Computed values

CuIrTe2 (space group No. 164) was studied in phonons alone in PBEsol, at 300 K, where its 300 K mean free path of conduction electrons equals 11.3 nm.